We ran DFT-HSE06 on the Ti4Mo(010) surface (space group P21/m) (8.7 Å film) and found that its electron work function is 4.23 eV.